DFT results

According to r²SCAN+U+rVV10, TiIBr in Pmn21 has a ΔHf of -1.24 eV per atom.
According to r2SCAN, LaCe3O4Se3 in Amm2 has a ΔHf of -3.07 eV per atom.
According to r2SCAN, AlLaBa in Imm2 has a ΔHf of -0.23 eV per atom.
According to r2SCAN, ordered Ba₀.₅Sr₀.₅WO₄ in I-4m2 has a ΔHf of -2.82 eV per atom.